Calculated properties

formula & system & theory & remark & result \\
\hline
amorphous form of In$_2$O$_3$ & In atom (with a share of the trapped electrons; neighbours O at 2.16, 2.17, 2.18 and 2.26 Å; nearest metal In at 2.92 Å; 2.58 Å from the defect) at interstitial H (charge -1; as a hydroxyl; nearest metals In at 2.6 Å, In at 2.7 Å, In at 2.7 Å, In at 2.7 Å and In at 2.9 Å) & r²SCAN ΔSCF & not checked against measurements; a learned potential made the glass; it may ionize in a larger cell; metals trap two of the electrons, and in HSE06 such forms are almost never as stable as charge +1; without the cell's charged background, about 0.2 eV higher per unit of positive charge & core-level In 3d binding-energy shift (relative to its element's mean in the defect-free film) -0.32 eV \\
bilayer of a-HfO$_2$ on top of a-In$_2$O$_3$ & In atom (bonded to 5 O at 2.08 to 2.15 Å; 3.3 Å from the defect's centre; 1.4 Å into the amorphous In2O3 from the interface) at an O vacancy with 2 La in place of 2 Hf beside it (charge +2; 1.5 Å into the amorphous HfO2 from the interface) in a stack & r²SCAN ΔSCF on HSE06 geometries & atoms' shifts narrowly missed their lab check; one small model of the interface; includes a wider rearrangement of the stack & core-level In 3d binding-energy shift (relative to the same atom without the defect) 0.27 eV \\